Calculated properties

DFT (r2SCAN) predicts that an O atom (bonded to 2 Ga and 1 Zn; 2.92 Å from the defect) at an O vacancy holding two H (charge 0; as two H on metals; the missing O was bonded to 2 Ga and 2 Zn; nearest metals Ga at 2.2 Å, Ga at 2.4 Å, Zn at 2.5 Å, Zn at 2.6 Å and Ga at 3.6 Å) in gallium zinc oxide (amorphous, 2 Ga per 1 Zn) (remark: such values missed their lab check; a learned potential made the glass) has a ¹⁷O quadrupolar coupling constant C_Q of 3.45 MHz and a η (EFG) of 0.23.
HSE06 on r2SCAN geometries predicts that an O atom (bonded to 1 In, 1 Ga and 1 Zn; 3.70 Å from the defect) at interstitial H (charge -1; as a hydroxyl; nearest metals Ga at 2.3 Å, Zn at 2.5 Å, Zn at 2.8 Å, Ga at 2.9 Å and In at 2.9 Å) in amorphous mixed oxide of indium, gallium and zinc in the atomic proportions 2:3:1 (remark: such values missed their lab check; a learned potential made the glass; it may ionize in a larger cell; metals trap two of the electrons, and in HSE06 such forms are almost never as stable as charge +1) has a ¹⁷O quadrupolar coupling constant C_Q of 4.64 MHz.
DFT (r2SCAN) gives an O atom (bonded to 2 Ga and 1 Zn; 3.08 Å from the defect) at an O vacancy with one H 2.1 Å away (charge -1; as H on metal; the missing O was bonded to 3 Ga; the metals nearest to the vacant site are Ga at 1.5 Å, Ga at 1.7 Å, Ga at 2.5 Å, Ga at 3.5 Å and Zn at 3.5 Å) in gallium zinc oxide (amorphous, 5 Ga per 1 Zn) (remark: such values missed their lab check; a learned potential made the glass; metals trap two of the electrons) a ¹⁷O quadrupolar coupling constant C_Q of 5.03 MHz and a η (EFG) of 0.47.
DFT (r2SCAN) gives an O atom (bonded to 1 In and 2 Ga; 3.24 Å from the defect) at interstitial H (charge -1; as a hydroxyl; nearest metals Ga at 2.4 Å, Ga at 2.5 Å, In at 2.6 Å, Ga at 3.0 Å and Ga at 3.1 Å) in indium gallium oxide (amorphous, 1 In per 5 Ga) (remark: such values missed their lab check; a learned potential made the glass; metals trap two of the electrons, and in HSE06 such forms are almost never as stable as charge +1) a ¹⁷O quadrupolar coupling constant C_Q of 5.30 MHz and a η (EFG) of 0.31.
HSE06 on r2SCAN geometries predicts that an O atom (bonded to 3 In and 1 Zn; 2.58 Å from the defect) at an O vacancy (charge +2; the missing O was bonded to 2 In and 2 Zn; nearest metals Zn at 2.1 Å, In at 2.3 Å, Zn at 2.5 Å, In at 3.0 Å and In at 3.6 Å) in indium zinc oxide (amorphous, 1 In per 1 Zn) (remark: such values missed their lab check; a learned potential made the glass; includes a lasting rearrangement of the glass) has a ¹⁷O quadrupolar coupling constant C_Q of 1.39 MHz.
HSE06 on r2SCAN geometries gives an O atom (bonded to 3 In and 1 Ga; 2.53 Å from the defect) at an O vacancy with one H 2.4 Å away (charge -1; as H on metal; the missing O was bonded to 2 Ga and 1 Zn; the metals nearest to the vacant site are Zn at 1.4 Å, Ga at 1.4 Å, Ga at 2.0 Å, Zn at 3.4 Å and Zn at 3.7 Å) in non-crystalline InGaZnO$_{4}$ formed by cooling at 3 kelvin per picosecond (remark: such values missed their lab check; a learned potential made the glass; it may ionize in a larger cell; metals trap two of the electrons, and in HSE06 such forms are almost never as stable as charge +1) a ¹⁷O quadrupolar coupling constant C_Q of -1.63 MHz.
HSE06 on r2SCAN geometries gives an O atom (bonded to 2 In and 2 Zn; 3.87 Å from the defect) at interstitial H (charge -1; as H on metal; nearest metals In at 1.9 Å, In at 2.5 Å, In at 2.5 Å, Zn at 2.5 Å and Ga at 2.7 Å) in amorphous mixed oxide of indium, gallium and zinc in the atomic proportions 2:1:3 (remark: such values missed their lab check; a learned potential made the glass; usually not the lowest form at this charge) a ¹⁷O quadrupolar coupling constant C_Q of -3.17 MHz.
DFT (r2SCAN) gives an O atom (bonded to 3 Ga; 1.60 Å from the defect) at an O vacancy holding two H (charge +2; as one H on metal and a hydroxyl; the missing O was bonded to 3 Ga; nearest metals Ga at 1.7 Å, Ga at 2.1 Å, Ga at 2.9 Å, Ga at 3.3 Å and Ga at 3.4 Å) in glassy Ga$_{2}$O$_{3}$ (remark: such values missed their lab check; a learned potential made the glass; the sign means little, as η is near 1) a ¹⁷O quadrupolar coupling constant C_Q of -3.90 MHz and a η (EFG) of 0.98.
LAK on r2SCAN geometries predicts that an O atom (bonded to 2 In and 2 Ga; 3.51 Å from the defect) at an O vacancy (charge +2; the missing O was bonded to 3 In and 1 Ga; nearest metals In at 2.3 Å, In at 2.3 Å, Ga at 2.5 Å, In at 2.9 Å and Ga at 3.6 Å) in indium gallium oxide (amorphous, 1 In per 2 Ga) (remark: such values missed their lab check; a learned potential made the glass; includes a lasting rearrangement of the glass) has a ¹⁷O quadrupolar coupling constant C_Q of 4.62 MHz.
LAK on r2SCAN geometries gives an O atom (neighbours In at 2.06 Å (which has 5 O), In at 2.07 Å (5 O), In at 2.07 Å (6 O); 2.51 Å from the defect) at an O vacancy (charge 0; the missing O was bonded to 4 In; nearest metals In at 1.9 Å, In at 2.0 Å, In at 2.4 Å, In at 2.5 Å and In at 3.6 Å) in glassy In$_{2}$O$_{3}$ (remark: such values missed their lab check; a learned potential made the glass; it may ionize in a larger cell) a ¹⁷O quadrupolar coupling constant C_Q of 5.17 MHz and a η (EFG) of 0.43.
HSE06 on r2SCAN geometries gives an O atom (bonded to 2 Ga and 1 Zn; to 3 Ga without the defect; 2.52 Å from the defect) at interstitial H (charge -1; as a hydroxyl; nearest metals Ga at 2.4 Å, Ga at 2.4 Å, Ga at 2.5 Å, In at 2.6 Å and Ga at 2.8 Å) in amorphous mixed oxide of indium, gallium and zinc in the atomic proportions 1:4:1 (remark: such values missed their lab check; a learned potential made the glass; metals trap two of the electrons, and in HSE06 such forms are almost never as stable as charge +1; includes a lasting rearrangement of the glass) a ¹⁷O quadrupolar coupling constant C_Q of 4.25 MHz.
HSE06 on r2SCAN geometries predicts that an O atom (bonded to 3 Ga; 3.35 Å from the defect) at an O vacancy holding two H (charge +2; as one H on metal and a hydroxyl; the missing O was bonded to 1 Ga and 3 Zn; nearest metals Zn at 1.7 Å, Zn at 2.0 Å, Zn at 2.9 Å, Ga at 3.0 Å and Zn at 3.1 Å) in gallium zinc oxide (amorphous, 1 Ga per 2 Zn) (remark: such values missed their lab check; a learned potential made the glass; includes a lasting rearrangement of the glass) has a ¹⁷O quadrupolar coupling constant C_Q of 6.29 MHz.